{"compound": "CaLa2AlN", "space_group": "P4/mmm, #123", "method": "r2SCAN+rVV10", "perceptual lightness L*": 75, "color coordinate a*": 0.00, "b* value": 3, "CIELAB chroma": 3}
{"compound": "Pd5AlSb", "space_group": "P4/mmm, #123", "method": "r2SCAN", "perceptual lightness L*": 80, "color coordinate a*": 3, "b* value": 3, "CIELAB chroma": 4}